DFT results

crystal, space group, case, method, result
KCu2PS4, P3221, -, "a learned potential, on a structure that the potential relaxed and DFT didn't", "equilibrium volume V0 from ML force field relaxation only (no DFT relaxation) 19.74 Å^3/atom; energy of formation ΔEf from a machine-learned interatomic potential at the geometry optimized with that potential rather than DFT -0.646 eV atom⁻¹; ML-potential decomposition energy (negative if stable, structure relaxed by the potential and not by DFT) 14 meV per atom"
VCo₂B₄, Immm, -, DFT-r2SCAN, magnetic moment 0.0 Bohr magnetons per atom
PbAl₂O₄, Cmcm, -, DFT-HSE06, calculated bandgap energy 4.5 eV
ZnPtSe₂ (001), P4₂/mmc, -, r²SCAN+rVV10, specific surface energy 0.6 J m-2
Ti5SiSb3, P63/mcm, -, DFT-r2SCAN, B0 125 GPa
MoTeF₁₀, P2₁, -, r²SCAN+rVV10, magnetic moment 0.0 Bohr magnetons per atom
Mg₅Zn₁₄AlO(OH)₂₀F₁₉ (001), P1, -, DFT-r2SCAN, specific surface energy 0.7 J m-2
Sr₂TiGeO₆, Fm3̄m, -, HSEsol, magnetic moment 0.0 Bohr magnetons per atom
Zr₂TeO₆, P2₁/c, -, DFT-r2SCAN, E_form -2.8 eV atom⁻¹
Co6NbTe4, P4/mmm, -, DFT-r2SCAN, magnetic moment 0.0 Bohr magnetons per atom
LiSrCaMg2ScN4, P21/m, -, DFT-r2SCAN, cell volume per atom 14 Å^3/atom
Ba₆Ge₃B₄N₄, Pm, -, r²SCAN+rVV10, B0 44 GPa
BaPbS₂, R3̄m, -, "r²SCAN+rVV10, without spin-orbit coupling, averaged at 300 K, over all directions", average hole effective mass 0.70 m₀
C15 LuRh₂ (100), Fd3̄m, -, RPBE, nitrogen adsorption energy calculated with the RPBE functional -0.21 eV; oxygen adsorption energy calculated with the RPBE functional -1.04 eV; RPBE adsorption energy of N relative to that of O 0.83 eV
Ni₇Pd₂B₈ (001), C2/m, slab: large, DFT-r2SCAN, Ead of H using r²SCAN -0.29 eV; Ead of S using r²SCAN -1.07 eV; r2SCAN adsorption energy of H relative to that of S 0.78 eV
MgZn₃Te₄, I4̄2m, -, r²SCAN+rVV10, crystallographic density Dx 5.16 g/cm³; signed distance to the hull of all other phases (positive above) 14 meV per atom; atomisation energy per atom 2.75 eV atom⁻¹